Within TM, the (100) surface of tetragonal Cs2PdI2Cl4 in I4/mmm (16.1 Å film) is found to have an ionization potential (IP) of 6.32 eV.
The (100) surface of orthorhombic CdZnS2 in Pna21 (10.2 Å film) was studied in WC, where its ionization potential (IP) equals 6.03 eV.